Simulation summary

Sc2InN3 [P-3m1], (10-10) surface, 8.4 Å film by HSE06+D3(BJ)-ATM → electron affinity 3.2 eV
zirconium disulphide(100) surface [Pca2₁, orthorhombic], thickness t = 9.6 Å by r2SCAN → electron affinity 3.0 eV
zinc(II) iodide, Br(I) in a sheet, sublattice concentration 1/24 by r2SCAN → electron affinity 3.1 eV
ordered In₀.₅Ga₀.₅P₀.₅As₀.₅(11-20) surface [P3m1, trigonal], thickness t = 6.2 Å by PBE → electron affinity 4.3 eV
ordered AlP₀.₈As₀.₂(100) surface [I-4, tetragonal], thickness t = 4.4 Å by revPBE → electron affinity 4.5 eV
ordered InP₀.₅Sb₀.₅(11-20) surface [R3m, rhombohedral], thickness t = 6.6 Å by PBEsol → electron affinity 4.6 eV
ordered Sn₀.₂Ge₀.₈Se₀.₄Te₀.₆(010) surface [Cm, monoclinic], thickness t = 4.1 Å by PBE → electron affinity 3.9 eV
La₂ScFeO₆(11-20) surface [P-6m2, hexagonal], thickness t = 7.6 Å by PBE (remark: not the ground state) → electron affinity 2.9 eV
zinc-blende GaSb [F-43m], (110) surface, 6.5 Å film by HSE06 → electron affinity 4.5 eV [lab value: electron affinity = 4.06 eV (single crystal, (110) face, photoelectric threshold minus gap)]
diindium trioxide, slab model of the (0001) surface, around 10 angstroms thick, outermost indium swapped out for yttrium by PBEsol → electron affinity 1.9 eV
zinc blende gallium monoarsenide(110) surface, thickness t = 22.4 Å by PBEsol → electron affinity 4.4 eV [lab value: electron affinity = 4.07 eV (single crystal, (110) face, photoelectric threshold minus gap)]
Rb₂KCrF₆(110) surface [Fm-3m, cubic], thickness t = 12.7 Å by PW91 → electron affinity 2.0 eV
Tl2O [R-3m], sheet, 2 layers by PBE+D3 → electron affinity 3.7 eV
ordered AlAs₀.₅Sb₀.₅(11-20) surface [R3m, rhombohedral], thickness t = 8.5 Å by HSE06@PBE → electron affinity 3.9 eV
LaScTe₃ [P3m1, trigonal], 2D sheet, 2 layers thick by LDA (remark: doubtful) → electron affinity 4.4 eV
ordered Cd₀.₅Zn₀.₅Te(11-20) surface [R3m, rhombohedral], thickness t = 9.0 Å by PW91 → electron affinity 3.8 eV